Calculated properties

formula, symmetry, theory, atomic volume [Å^3/atom]
rhombohedral Zr3Cu2P4, "R-3m, rhombohedral", r2SCAN meta-GGA, 16.8
monoclinic RuOF2, "Cc, monoclinic", r2SCAN meta-GGA, 11.9